Formula  Space group  Theory  Remark  Alloy formation enthalpy from the P21 parent compounds SnGeF4 and PbGeF4 [meV per atom]
SnPbGe2F8  No. 1  PBE0  doubtful: it includes the strain energy of another functional's geometry  -2.044